Calculated properties

Within RPBE-D3//r2SCAN+rVV10, TaCl5 adsorbed on fluorinated α-Al2O3(0001), with 15.3 bridging F per nm² (coverage 0.73 per nm², intact) (remark: not checked against measurements) is found to have an electronic adsorption energy ΔE_ads, exothermic negative of -0.39 eV.
Si2H6 on Mo(111) was studied in r2SCAN+rVV10//rev-vdW-DF2 (remark: the same calculation in rev-vdW-DF2 missed its lab check; some starts fell apart, so it may be short-lived), where its adsorbate binding energy (negative = attractive) equals -2.30 eV and its ΔE_form (ref. SiH4(g) and H2(g)) equals -2.18 eV.
BCl3 on α-quartz SiO2(0001) with 9.7 geminal silanols per nm² (non-dissociative adsorption, θ = 0.70 nm⁻²) was studied in rev-vdW-DF2//r2SCAN+rVV10 (remark: the same calculation in r2SCAN+rVV10 missed its lab check), where its electronic adsorption energy ΔE_ads, exothermic negative equals -0.57 eV.
Within rev-vdW-DF2, SrCp2 adsorbed on bare Cu(111) (non-dissociative adsorption, θ = 1.14 nm⁻²) (remark: the same calculation in r2SCAN+rVV10 missed its lab check) is found to have an electronic adsorption energy ΔE_ads, exothermic negative of -1.13 eV.
C2H4* on Si/Ti-terminated Ti5Si3(0001) was studied in RPBE//rev-vdW-DF2 (remark: the same calculation in rev-vdW-DF2 missed its lab check; its magnetic state may differ from rev-vdW-DF2's; the program warned about an electronic state), where its adsorbate binding energy (negative = attractive) equals -1.07 eV and its ΔE_form (ref. CH4(g) and H2(g)) equals 1.36 eV.
HfCl4 adsorbed on bare GaSb(110) (coverage 0.63 per nm², intact) was studied in rev-vdW-DF2//r2SCAN+rVV10 (remark: the same calculation in r2SCAN+rVV10 missed its lab check), where its electronic adsorption energy ΔE_ads, exothermic negative equals -0.81 eV.
Within RPBE, adsorbed H atom on the bare (100) surface of ZrN (coverage of 0.73 × 10¹⁴ cm⁻²) (remark: the same calculation in r2SCAN+rVV10 missed its lab check; the program warned about an electronic state) is found to have an electronic adsorption energy ΔE_ads, exothermic negative of -2.36 eV and an Ead referenced to 0.5 H2 of -0.07 eV.
adsorbed atomic H on substrate-free monolayer WS2 (coverage of 0.72 × 10¹⁴ cm⁻²) was studied in r2SCAN+rVV10 (remark: not checked against measurements), where its electronic adsorption energy ΔE_ads, exothermic negative equals -0.46 eV and its Ead referenced to 0.5 H2 equals 1.88 eV.
Within HSE06-D3//r2SCAN+rVV10, CF4 adsorbate on a hydroxylated monoclinic ZrO2(-111) surface with a bridging OH coverage of 4.5 per nm² (non-dissociative adsorption, θ = 0.75 nm⁻²) (remark: not checked against measurements) is found to have an electronic adsorption energy ΔE_ads, exothermic negative of -0.27 eV.
Al(NMe2)3 adsorbed on hydroxylated anatase TiO2(001), with 4.7 terminal OH per nm² (non-dissociative adsorption, θ = 0.78 nm⁻²) was studied in rev-vdW-DF2//r2SCAN+rVV10 (remark: not checked against measurements; the real surface's reconstruction is left out; counts from the monomer, though the vapour can be largely dimers; at best metastable, as a reacted form is lower in r2SCAN+rVV10), where its electronic adsorption energy ΔE_ads, exothermic negative equals -1.70 eV.
EtOH adsorbed on bare CoSi2(111), ending in a Si-Co-Si trilayer (non-dissociative adsorption, θ = 0.91 nm⁻²) was studied in rev-vdW-DF2 (remark: not checked against measurements), where its electronic adsorption energy ΔE_ads, exothermic negative equals -0.68 eV.
Within HSE06-D3//r2SCAN+rVV10, CF2 on free-standing monolayer MoS2 with 1/16 of the top-layer S atoms removed (non-dissociative adsorption, θ = 0.72 nm⁻²) (remark: not checked against measurements) is found to have an electronic adsorption energy ΔE_ads, exothermic negative of -1.80 eV.
Within RPA+rSE@PBEsol//r2SCAN+rVV10, acetylacetone (enol) adsorbed on bare β-Si3N4(0001) (non-dissociative adsorption, θ = 0.67 nm⁻²) (remark: not checked against measurements; the surface is metastable, as it has a lower form; at best metastable, as a reacted form is lower in r2SCAN+rVV10) is found to have an electronic adsorption energy ΔE_ads, exothermic negative of -3.77 eV.
HNMe2 adsorbed on hydroxylated bixbyite In2O3(111), with 3.4 bridging OH per nm² (coverage 0.56 per nm², intact) was studied in ωB97M-V//r2SCAN+rVV10 (remark: not checked against measurements), where its electronic adsorption energy ΔE_ads, exothermic negative equals -1.36 eV.
N2 adsorbed on fluorinated wurtzite ZnO(10-10), with 11.9 F per nm² (coverage 0.75 per nm², intact) was studied in rev-vdW-DF2//r2SCAN+rVV10 (remark: not checked against measurements; the surface is metastable, as it has a lower form), where its electronic adsorption energy ΔE_ads, exothermic negative equals -0.12 eV.
CH3NHCHCH2 on Rh(111) was studied in RPBE//rev-vdW-DF2 (remark: the same calculation in rev-vdW-DF2 missed its lab check), where its adsorbate binding energy (negative = attractive) equals -0.71 eV and its formation energy (gas-phase references: CH4, NH3, H2) equals 3.32 eV.
CH3CH2CHCH2 on Ir(211) was studied in rev-vdW-DF2 (remark: this method missed its lab check), where its adsorbate binding energy (negative = attractive) equals -2.12 eV and its ΔE_form (ref. CH4(g) and H2(g)) equals 1.34 eV.
BCl3 on unpassivated MgO(100) (non-dissociative adsorption, θ = 0.71 nm⁻²) was studied in ωB97M-V//r2SCAN+rVV10 (remark: not checked against measurements; a bond of the surface opens), where its electronic adsorption energy ΔE_ads, exothermic negative equals -2.32 eV.
Within RPBE-D3//r2SCAN+rVV10, MoO2Cl2 on unpassivated GaAs(110) (non-dissociative adsorption, θ = 0.74 nm⁻²) (remark: the same calculation in r2SCAN+rVV10 missed its lab check) is found to have an electronic adsorption energy ΔE_ads, exothermic negative of -1.20 eV.
Within rev-vdW-DF2//r2SCAN+rVV10, Cl2 on hydroxylated monoclinic HfO2(-111) with 2.3 terminal and 2.3 bridging OH per nm² (non-dissociative adsorption, θ = 0.76 nm⁻²) (remark: not checked against measurements) is found to have an electronic adsorption energy ΔE_ads, exothermic negative of -0.68 eV.
Within rev-vdW-DF2, cyclo[CH(CH2CH3)CH2CH2CH2CH2] adsorbed on Ni(111) (remark: this method missed its lab check) is found to have an adsorbate binding energy (negative = attractive) of -0.73 eV and a ΔE_form (ref. CH4(g) and H2(g)) of 3.90 eV.
MeOH adsorbed on 4H-SiC(0001), with one H on each top Si atom (non-dissociative adsorption, θ = 1.02 nm⁻²) was studied in rev-vdW-DF2//r2SCAN+rVV10 (remark: not checked against measurements), where its electronic adsorption energy ΔE_ads, exothermic negative equals -0.16 eV.
Within rev-vdW-DF2, ZrCl4 over a complete fcc-hollow H adlayer on Ru(0001) (non-dissociative adsorption, θ = 0.99 nm⁻²) (remark: not checked against measurements) is found to have an electronic adsorption energy ΔE_ads, exothermic negative of -0.41 eV.
Within r2SCAN+rVV10, trisilylamine adsorbed on bare Si0.5Ge0.5(100), with buckled dimers (p(2×2)) (non-dissociative adsorption, θ = 0.82 nm⁻²) (remark: this method missed its lab check; one random arrangement of the alloy; at best metastable, as a reacted form is lower in r2SCAN+rVV10) is found to have an electronic adsorption energy ΔE_ads, exothermic negative of -1.03 eV.
Within RPA@PBEsol//r2SCAN+rVV10, H2S adsorption on GaN(0001) covered by NH2 on 0.75 and NH3 on 0.25 of the top Ga atoms (non-dissociative adsorption, θ = 0.95 nm⁻²) (remark: not checked against measurements; the slab has an unscreened polarization field) is found to have an electronic adsorption energy ΔE_ads, exothermic negative of -0.16 eV.
B2H6 adsorbed on Si(111), with one CH3 on each top Si atom (coverage 0.87 per nm², intact) was studied in r2SCAN+rVV10 (remark: not checked against measurements), where its electronic adsorption energy ΔE_ads, exothermic negative equals -0.19 eV.
Within r2SCAN+rVV10, Sn(NMe2)4 adsorbed on bare cubic TaN(100), distorted (coverage 0.65 per nm², intact) (remark: this method missed its lab check; the thin slab distorts; the surface is metastable, as it has a lower form; at best metastable, as a reacted form is lower in r2SCAN+rVV10) is found to have an electronic adsorption energy ΔE_ads, exothermic negative of -3.59 eV.
Within ωB97M-V//r2SCAN+rVV10, Hf(OtBu)4 adsorbed on bare Cu2O(111) (coverage 0.81 per nm², intact) (remark: not checked against measurements) is found to have an electronic adsorption energy ΔE_ads, exothermic negative of -3.98 eV.
Within optB88-vdW//rev-vdW-DF2, SiI3CH3 adsorbed on the Si-terminated (112) surface of tetragonal MoSi2 (remark: the same calculation in rev-vdW-DF2 missed its lab check) is found to have an adsorbate binding energy (negative = attractive) of -0.89 eV and a formation energy w.r.t. CH4(g) + SiH4(g) + HI(g) + H2(g) of -2.90 eV.
Within r2SCAN+rVV10, tBuNH2 adsorbed on bare NiAl(110) (coverage 1.08 per nm², intact) (remark: this method missed its lab check) is found to have an electronic adsorption energy ΔE_ads, exothermic negative of -1.22 eV.
Within r2SCAN+rVV10, adsorbed F atom on the bare (110) surface of InP (coverage of 0.68 × 10¹⁴ cm⁻²) (remark: this method missed its lab check) is found to have an electronic adsorption energy ΔE_ads, exothermic negative of -3.37 eV and an Ead referenced to 0.5 F2 of -2.51 eV.
SiF2 adsorbed on bare Ge(100), with buckled dimers (p(2×2)) (coverage 0.78 per nm², intact) was studied in HSE06-D3//r2SCAN+rVV10 (remark: the same calculation in r2SCAN+rVV10 missed its lab check), where its electronic adsorption energy ΔE_ads, exothermic negative equals -1.94 eV.